Computed values

formula & theory & zero-phonon line [eV] & total HR factor (S) & Stark-shift dipole moment in the z direction [D] \\
\hline
NV defect (q = −1) in 3C-SiC with strain components of −1%, −1% and −1% & VASP (PBE, k-mesh) & 0.9780 & 1.31 & 0.564 \\